Calculated properties

mBEEF run on Rh4Cu2In2BC (I4/mmm) finished: density of states within about 0.2 eV of the Fermi level = 0.299 states/eV per atom